Task: estimate the PBEsol result for Rh at the Σ17 (530)[001] STGB in bcc Mo (one segregated atom for every 0.87 nm² of boundary) (remark: only its sign in r2SCAN was checked against measurements).
Answer: ΔW_sep per solute atom (Rice-Wang), solute at the most stable site of either fracture surface, negative for embrittlement -0.15 eV

Task: estimate the RPBE result for the tantalum impurity at the asymmetric Σ9 CSL boundary on (111)/(1̄1̄5), tilted about [11̄0], in fcc Cu (one segregated atom for every 1.00 nm² of boundary) (remark: only its sign in r2SCAN was checked against measurements).
Answer: ΔW_sep per solute atom (Rice-Wang), solute at the most stable site of either fracture surface, negative for embrittlement 0.16 eV